Computed values

| Crystal | Symmetry | Theory | Mixing enthalpy with respect to P42/mnm SnO2 and P42/mnm GeO2 [meV per atom] |
|---|---|---|---|
| ordered Sn0.25Ge0.75O2 | Immm | DFT (LDA) | 38.92 |